Simulation summary

When a Ge_{C} center (5-fold site) in Mg2C3 (C2/m) (1 in 24) is calculated with PBEsol+D3(BJ), the calculated max. energy gap near E_F is 1.170 eV and the calculated highest occupied to lowest unoccupied eigenvalue gap is 1.170 eV.